1. triclinic AuGaSb (space group P-1): r²SCAN unsigned quadrupole coupling constant (QCC) of Sb 107 MHz, highest Sb NQR frequency 28.8 MHz
2. tetragonal PrRhIn5 (space group P4/mmm): r²SCAN plasma frequency 4.88 eV, Fermi velocity vF (rms) 9.01 ×10⁵ m/s, ρλ 19.3 ×10⁻¹⁶ Ω m², minimum plasma frequency 4.12 eV, highest plasma frequency ωp in any direction 5.21 eV, figure of merit ρλ along the optimal transport axis 17.1 ×10⁻¹⁶ Ω m²
3. monoclinic CuAl(SO4)2 (space group C2/m): HSE computed VBM–CBM gap 4.85 eV
4. hexagonal V2Ir3Pt3 (space group P-6m2): r²SCAN magnetisation μ0M 0.072 T, spin polarisation at the Fermi level 13 %